First-principles data

Within ωB97M-V/C-PCM//B3LYP-D4, the wet-etch step in which HF in water breaks the Zr-O bond of the ZrO2 cluster model Zr(OH)3-OZr(OH)3 (microsolvated with 1 extra explicit H₂O, c(etchant) = 1 mol L⁻¹, new group adds to the metal first) (remark: this method missed its lab check; no saddle was found, so a constrained structure stands in for it; includes the metal's uptake of water; the metal may hold too few waters; forms with a further bridge, which can be much lower, were left out) is found to have a free energy of the third transition state (Zr-O bond breaking) with respect to the isolated reactants at 25 °C of -35.3 kJ/mol.

Interstitial O in Mg3CdTe4 in P-43m (an ordered alloy, with the pure elements as reservoirs) was studied in rev-vdW-DF2 with HSE06 band edges (remark: a lower state may be missing; not checked against measurements), where its midgap formation energy equals -1.36 eV and its preferred defect charge q with the electron chemical potential at mid-gap equals -2 e.

Within rev-vdW-DF2, Rh(CH2CHCH2)2 adsorbed on N-precovered Rh(111) with 3.8 N atoms per nm² (in-plane cell area 1.57 nm²) is found to have a sum of net atomic Bader charges over the adsorbate of 0.07 e, a change in surface work function after adsorption of -0.82 eV and a highest unscaled harmonic adsorbate frequency ω_max of 3102 1/cm.

The bound vacancy–helium pair in elemental tantalum (Ta) in P4_2/mnm (energetically most favorable Ta site, He adjacent to 2 Ta) was studied in PBEsol on rescaled r²SCAN geometries (remark: not checked against measurements), where its interstitial He–vacancy binding energy without zero-point correction (positive = attractive) equals 1.41 eV and its zero-point-corrected vacancy binding energy E_bind of interstitial He (ZPE from r2SCAN, positive when binding is favorable) equals 1.42 eV.

Within ωB97X-D3(BJ), the initial complex of BH2Br with AlH3 on the gas-phase ligand-exchange pathway to BH3 + AlH2Br (total electron spin 0) is found to have a S − S(separated reactants) at 298 K and 1 bar of -142.1 J/(mol K), a length of the additional B-Al bond between the two reactants of 2.18 Å, a Mayer bond index of the additional B–Al bond joining the two reactants of 0.38, a length of the additional H-Al bond between the two reactants of 1.76 Å, a Mayer bond index of the additional H–Al bond joining the two reactants of 0.41 and an overall charge on the first reactant's atoms by Hirshfeld (stockholder) partitioning of -0.21 e.

A Si–vacancy defect pair (SiGa–VGa) in zinc-blende gallium monoarsenide (charge 0, spin 1, about C1 symmetry, nucleus: As with 3 Ga at 2.45 to 2.46 Å, with the most spin) was studied in r²SCAN on HSE06 geometries (remark: the ground state is unsure), where its eQV_zz/h at the ⁷⁵As nucleus equals 78.1 MHz and its Voronoi atomic spin population ρ equals 0.497 electrons.

The etch step (*O)SiF3 + HF(g) + MeOH(g) → *OH + CH3OH(g) + SiF4(g) (HF breaking the last Si-O back bond, with MeOH as the proton's relay; once the site has reacted with 2 HF) on a-SiO2 surface with OH coverage of 4.1 nm⁻² (initial coordination shell of the reacting Si: 3 F at 1.56, 1.57 and 1.57 Å plus 1 O at 1.60 Å, scissile bond 1.60 Å, supercell area 1.45 nm²) was studied in r²SCAN+rVV10 (remark: this method missed its lab check on barriers; a better way to the gas may need less; a higher saddle may lie on the way; a lower path may exist; one patch of a glass that a learned potential made; one site of one small amorphous model; the saddle covers only a later part of the step; the surface is metastable, as it has a lower form), where its overall energy barrier (largest increase from any state to a subsequent one, including desorption) equals 1.57 eV.

Within HSE06 + transition-state theory with r²SCAN prefactors, oxygen vacancy in amorphous indium–gallium–zinc oxide (In:Ga:Zn atomic ratio 1:3:6) (sample #8, 154 atoms) (remark: a learned potential made the glass; not checked against measurements) is found to have an Arrhenius pre-exponential of the diffusivity as log10(D_0 in cm²/s), q = +2, T = 100–400 °C of -1.2.